Calculated properties

Within r2SCAN+D3(BJ), hexagonal Sb2Te in P-3m1, trigonal is found to have an average volume per atom of 31.7 A^3/atom.
Within rigid-ion Morse (force field), Al2 Ba1 O6 Ti1 in R32, rhombohedral is found to have an average volume per atom of 11.2 A^3/atom.
Within r2SCAN, C4 Cu1 Ir1 in Cmmm, orthorhombic is found to have an average volume per atom of 10.8 A^3/atom.
Within PET-OMAD-S+D3(BJ) (machine-learned potential), BPH5Br in Cmc21 is found to have an average volume per atom of 12.7 A^3/atom.
Ge1 Hg1 Sr2 in Fm-3m, cubic was studied in PET-OMAD-S (machine-learned potential), where its average volume per atom equals 28.6 A^3/atom.
Within LDA, Ge1 Si2 in P6222, hexagonal is found to have an average volume per atom of 15.7 A^3/atom.
Within PBEsol, FePd in Pmma is found to have an average volume per atom of 13.2 A^3/atom.
Br1 I3 In1 Sc1 in P1, triclinic was studied in r2SCAN+rVV10, where its average volume per atom equals 39.2 A^3/atom.